DFT results

Be2ThB2O7 in Pmn2_1 by HSE06 => mean atomic volume 8.3 Å^3/atom
BiCuF6 in P42/m by r²SCAN => maximum local magnetic moment 1.17 μB, magnetic polarization J 0.00 T, energy of the lowest non-ferromagnetic order relative to the ferromagnetic state -54 meV per magnetic atom
Tm2Zr2O5Te2 in I4/mmm by r2SCAN+rVV10 => ΔHf -3.11 eV/atom
PbBi2O4Br2 in C2/c by HSE06 => theoretical Eg (direct) 1.03 eV